Computed values

According to SevenNet-0 (machine-learned potential), AlC2Mo2Nb in P63/mmc has a volume of 12.7 Å³ per atom.